Calculated properties

| Formula | Symmetry | Case | Functional | Remark | Solute–vacancy binding energy (positive = attractive) [eV] |
|---|---|---|---|---|---|
| Ti₂AlN | P6₃/mmc | vacancy-mediated Bi diffusion, substituting for Al, as a complex with a vacant Al site | RPBE on r2SCAN geometries | not checked against measurements | 0.48 |
| Nb₂N | P3̄1m | vacancy-mediated Hf diffusion, substituting for Nb, as a complex with a vacant Nb site | optB86b-vdW on r2SCAN geometries | not checked against measurements | 0.01 |
| Ti₅Si₃ | P6₃/mcm | vacancy-mediated Nb diffusion, substituting for Ti, as a complex with a vacant Ti site | PBEsol on r2SCAN geometries | not checked against measurements | 0.03 |
| NbB₂ | P6/mmm | vacancy-mediated Bi diffusion, substituting for Nb, as a complex with a vacant Nb site | RPBE on r2SCAN geometries | not checked against measurements | 0.36 |